Simulation summary

Cu₂ZnSiO₄ (space group P-3m1) by GGA-PBEsol -> spin polarisation near the Fermi level -18.80 %, largest spin moment on one atom 0.081 μB